Computed values

At the harmonic transition-state theory on RPBE//rev-vdW-DF2 level, SiF2CH3* dissociation to SiFCH3* + F* at the (110) surface of molybdenum shows a log10(k_f/s⁻¹) at 200 °C of 6.5, a log10(k_f/s⁻¹) at 300 °C of 7.7, a log10(k_f/s⁻¹) at 400 °C of 8.5 and a log10 of the site-normalized backward rate constant in s⁻¹ at unit coverages, 300 °C of 10.2.
At the LAK on r2SCAN geometries level, a Zn atom (bonded to 4 O at 1.97 to 2.07 Å) in amorphous In-Zn oxide (In:Zn = 1:2) (defect-free, quenched sample 1) (remark: such values missed their lab check; a learned potential made the glass) shows a C_Q(⁶⁷Zn) of -17.5 MHz.
According to optB88-vdW//rev-vdW-DF2, Ti(NH2)I3 adsorbed on the N/Ti-terminated TiN(100) surface (remark: the same calculation in rev-vdW-DF2 missed its lab check) has a reaction energy to form it from solid titanium and gaseous HI, NH3 and H2 of -8.21 eV.
At the RPBE + harmonic transition-state theory on rescaled r2SCAN geometries and vibrations level, P interstitial migration in NiSi in Pnma, orthorhombic (in its stable configuration P displaces Ni and occupies its site, along [010], where diffusion is fastest, PH3 and H2 partial pressures of 1 bar each, dilute limit assumed, compound formation neglected) (remark: not checked against measurements; one saddle of the network is mostly a move of host atoms, with an assumed prefactor; reaching this path from the most stable site may cost more) shows a log10 permeability in atoms/(m·s) at 100 °C of -32.6, a log10 permeability in atoms/(m·s) at 400 °C of -8.0 and a log10 permeability in atoms/(m·s) at 800 °C of 3.7.
According to PBEsol (partly with r2SCAN force constants) + T-matrix and Boltzmann transport, Ge on C's site in 3C-SiC in F-43m (charge +2, 2 unpaired electrons, no free-carrier scattering, 1e20 defects/cm³) (remark: the same calculation in r2SCAN missed its lab check on dopants that give free carriers; the defect's scattering is probably a little low; leaves out scattering by the defect's spin or reorientation; rough, as its electronic state depends on the k-points) has an average phonon-defect scattering rate at 2 THz due to force-constant changes only of 0.38 ns⁻¹, an average phonon-defect scattering rate at 3 THz due to force-constant changes only of 2.2 ns⁻¹, an average phonon-defect scattering rate at 4 THz due to force-constant changes only of 8.7 ns⁻¹, an average phonon-defect scattering rate at 6 THz due to force-constant changes only of 100 ns⁻¹, an average phonon-defect scattering rate at 8 THz due to force-constant changes only of 210 ns⁻¹ and an average phonon-defect scattering rate at 12 THz due to force-constant changes only of 110 ns⁻¹.
According to HSE06, O-site H (H_O) in low quartz (SiO2) (chemical potentials referenced to the elemental phases) (remark: not checked against measurements) has a midgap formation energy of 5.94 eV, a favoured charge state with the Fermi energy at the middle of the band gap of 1 e, a formation energy at the VBM for charge state +1 of 2.03 eV, a formation energy at the VBM for charge state 0 of 7.01 eV and a formation energy at the VBM for charge state -1 of 12.27 eV.
According to scalar-relativistic Hartree-Fock, a neutral Kr atom interacting with a neutral Au atom in vacuum (lowest-energy state found, classical scattering from the repulsive branch, as a function of c.m. collision energy) (remark: not checked against measurements) has a MTCS at 100 eV of 5.15 Å², a MTCS at 300 eV of 3.34 Å², a MTCS at 1000 eV of 1.92 Å² and a MTCS at 3000 eV of 1.05 Å².
At the r2SCAN ΔSCF on r2SCAN+rVV10 geometries level, a C atom (bonded to H, N and C; one of 2 alike) of intact adsorbed pyridine on fluorinated monoclinic HfO2(-111), with 18.3 F per nm² (coverage 0.76 per nm²) (remark: not checked against measurements; the surface is metastable, as it has a lower form; a bond of the surface opens) shows a core-level C 1s binding-energy shift (relative to C bonded to H, N and C in gaseous pyridine) of 0.83 eV, an initial-state part of the C 1s shift (relative to C bonded to H, N and C in gaseous pyridine) of 2.02 eV and a final-state (screening) part of the C 1s shift (relative to C bonded to H, N and C in gaseous pyridine) of -1.19 eV.
According to r²SCAN, a Ga atom (bonded to 4 O; 2.80 Å from the defect) at an O vacancy (charge +2; the missing O was bonded to 1 In, 2 Ga and 1 Zn; nearest metals Ga at 2.3 Å, In at 2.4 Å, Ga at 2.5 Å, Ga at 2.8 Å and Zn at 2.9 Å) in InGaZnO4 (amorphous) (remark: not checked against measurements; a learned potential made the glass; without the cell's charged background, about 0.2 eV higher per unit of positive charge; with the core hole its sign may differ) has a Ga 1s BE shift (initial state only) vs. mean Ga BE of the defect-free film of 0.14 eV and a change in the atom's initial-state Ga 1s binding energy on introducing the defect of 0.19 eV.
At the ωB97M-V//ωB97X-D3(BJ) level, the gas-phase ion-pair formation e⁻ + C6F12O → i-C3F7⁻ + CF3CF2CO⁺ + e⁻ (parent molecule: perfluoro(2-methyl-3-pentanone)) (remark: not checked against measurements) shows a thermochemical reaction threshold ΔE(0 K) of 9.18 eV.
According to r2SCAN+rVV10, a gain peak (mostly the antisymmetric C-H stretch of CH3 bonded to N) in the infrared difference spectrum (after less before, reacting groups only, field normal to the surface, 20 cm-1 line width) of the step O-H* + Hf(NEtMe)4 → O-Hf(NEtMe)3* + HNEtMe on Si(100)-(2×1), with one OH and one H on each dimer, and every OH on the same side of the row (1.2 nm² cell) (remark: the product may have lower forms) has a vibrational frequency in the harmonic approximation of 2996 cm^-1.
At the RPBE + dilute-defect thermodynamics level, antisite Al on the Ru sublattice (Al_Ru) in Ru2Al3 in I4/mmm, tetragonal (remark: not checked against measurements; uses lower magnetic states in which it wasn't relaxed) shows an effective formation energy at 300 °C in the stoichiometric crystal of 1.77 eV, an effective formation energy at 300 °C with 0.2 at.% excess Al of 0.00 eV and an effective formation energy at 300 °C with 0.2 at.% excess Ru of 3.56 eV.
At the PBEsol level, a triangular cluster of 6 Ru adatoms on the (0001) surface of Ru in P63/mmc, hexagonal (one monolayer in height, in registry with no stacking fault, not reconstructed, 6×6 periodic cell, perimeter of type B steps (triangular microfacets)) shows an E_vac − E_F of 4.76 eV.
At the RPBE level, Ta-site Li (Li_Ta) in WC-type TaN (remark: not checked against measurements) shows a relaxation volume of -2.2 Å3, a local magnetic moment on the solute atom of 0.0 μ_B, a difference in total spin moment between the defective and perfect supercells, M(defect) − M(perfect) of 0.0 μ_B, a dE_f/dε for biaxial strain in the (001) plane, tension positive of -39 meV/% and a formation energy change per unit tensile strain under [100] uniaxial stress of -14 meV/%.
At the PBEsol on r2SCAN geometries level, an Na atom dissolved interstitially in amorphous SiOCN with 11% H content (charge state +1, averaged over cells) (remark: not checked against measurements; the glass is a bond-switching model) shows an E_m for migration 10 Å away from the lowest-energy site of 0.84 eV.
According to LAK on r2SCAN geometries, an O atom (neighbours Ga at 1.80 Å (which has 3 O), Zn at 1.95 Å (4 O), In at 2.19 Å (6 O); 1.92 Å from the defect) at an O vacancy holding one H (charge 0; as H on metal; the missing O was bonded to 2 In, 1 Ga and 1 Zn; nearest metals Zn at 2.0 Å, In at 2.3 Å, In at 2.3 Å, Ga at 2.3 Å and Ga at 3.3 Å) in amorphous In-Ga-Zn oxide (In:Ga:Zn = 4:1:1) (remark: a learned potential made the glass; it may ionize in a larger cell; this form is never the stable one in HSE06) has a s-like net spin within the atom's PAW radius of 0.006 electrons and a p-electron spin moment of the atom within its PAW sphere of 0.064 electrons.
According to HISS, Ga-site Cu (Cu_Ga) in beta-Ga2O3 (Ga site with O coordination number 6 and average bond distance 2.00 Å, supercell moment 3 μB for charge +1, 2 μB for charge 0) has a mass-weighted displacement ΔQ between charge states +1 and 0 of 2.52 amu^½ Å and a maximum atomic displacement between charge states +1 and 0 of 0.20 Å.
At the transition-state theory on ωB97M(2)//PBE0-D3(BJ) level, the gas-phase reaction Sb(NMe2)3 + HF → SbF(NMe2)2 + HNMe2 (remark: not checked against measurements; the reactants first form a complex; the barrier from the reactants' complex may be much higher) shows a log10 of the reaction frequency per molecule (s⁻¹) in 100 Pa of co-reactant at 200 °C of 6.7, a log10 of the reaction frequency per molecule (s⁻¹) in 100 Pa of co-reactant at 300 °C of 5.9 and a log10 of the reaction frequency per molecule (s⁻¹) in 100 Pa of co-reactant at 400 °C of 5.5.
At the RPBE level, interstitial S atom at the asymmetric Σ75 interface joining (3 -4 0) and (2 -11 10) faces of fcc Cu grains, 52.2° misorientation (ML-potential energy ranking 1 of 62 (1 = lowest energy), solute loading 1.04 atoms per nm²) (remark: not checked against measurements; the solute changed the boundary's structure) shows a solute segregation energy with respect to the most stable solute site in bulk Cu (negative for attraction) of -0.93 eV.
According to ωB97X-D3(BJ), gaseous C5Me5H⁺ (doublet, cation of: pentamethylcyclopentadiene) has a Hirshfeld spin pop. per CH3 group (max) of 0.07, a lowest Hirshfeld spin population on one C atom that bears no H of 0.08, a highest Hirshfeld spin population on one C atom that bears no H of 0.31 and a Hirshfeld spin on the CH unit of 0.04.
According to r2SCAN+rVV10, wz-Al0.67Sc0.33N:Mg,Hf with 2.08% Mg and 2.08% Hf as percentages of all cation sites (no applied stress, one SQS realization with cell contents Al30Sc16HfMgN48) (remark: this method missed its lab check) has a high-frequency relative permittivity ε_∞ perpendicular to c of 5.02 and a high-frequency dielectric constant parallel to the c axis of 5.28.
According to TASK, a Ga dangling bond back-bonded to three As atoms near the Al2O3/In0.5Ga0.5As(110) interface (1.1 Å into the In0.5Ga0.5As from interface 1, its upper (110) face against Al2O3) (remark: one site in one model; shallow levels aren't counted) has a charge state with the lowest formation energy at every Fermi level in the In0.5Ga0.5As gap of 1 e.
According to TASK on r2SCAN geometries, Ge (Fd-3m) doped with 1.56 at.% substitutional Ga (6.8×10²⁰ cm⁻³) (periodic neutral impurities, r2SCAN lattice of the undoped host, spin-orbit coupling neglected, conduction band minimum taken at the L point) (remark: not checked against measurements) has a doping-induced shift of the lowest level of the split conduction band edge of 0.042 eV, a spectral weight carried by the lowest level arising from the conduction-band-edge splitting of 74 %, a ΔE of the second-lowest split CBM level (doped minus undoped) of 0.189 eV and a spectral weight carried by the second-lowest level arising from the conduction-band-edge splitting of 18 %.
According to r2SCAN-D4/SMD//B3LYP-D4 with no outer waters, the aqueous conversion of [B(H3SiO4)(OH)3]⁻ (tetrahedral, singlet, ligand bound by 1 O, protonated at O ×3) to [BO(H3SiO4)(OH)]⁻ (trigonal planar, singlet, ligand bound by 1 O, protonated at O ×3) (balanced by liquid water; ligand, in any protonation state: silicate) (remark: not checked against measurements) has a standard Gibbs free energy change at 25 °C of 9.7 kJ/mol.